BaInTeO6(11-20) (P312), 5.5 Å film; HISS; D(E) averaged from about 0.2 eV below to about 0.2 eV above EF 0.596 states/eV per atom
BaPd2PSb (Fmmm), S substituting for P, 1 in 6; DFT (r2SCAN); D(E) averaged from about 0.4 eV below to about 0.4 eV above EF 0.401 states/eV per atom
TiZn6 (R-3m); hybrid DFT (HSE06); D(E) averaged from about 0.4 eV below to about 0.4 eV above EF 0.355 states/eV per atom
Cd4ZnHgS3Te3 (Cm); DFT (PBEsol); E_form -0.40 eV per atom
ordered AlP0.5As0.5(11-20) (P-6m2), 5.5 Å film; DFT (PBEsol); surface energy σ 0.58 J/m²
MnCo(100) (Pmma), 11.6 Å film; CHGNet 0.3.0 (machine-learned potential); surface energy σ 1.32 J/m²
In2Ga2Al2P3Sb2As (P1); DFT (r2SCAN) (remark: doubtful: the gap is so narrow that the bands may be inverted); orientationally averaged effective hole mass (harmonic average) 0.192 mₑ
Ba3OsRu2Rh3P6 (F222); PET-MAD-S 1.6 (machine-learned potential); G_VRH 45.91 GPa; Hill-averaged Young's modulus 117.0 GPa; highest Γ-point phonon frequency of the simulation cell 395.6 cm⁻¹; formation energy referenced to the I-4m2 phases of BaRuRhP2 and BaOsRhP2 -0.989 meV per atom; Poisson's ratio (Voigt–Reuss–Hill average) 0.274; speed of sound (longitudinal, polycrystalline) 4.537 km s⁻¹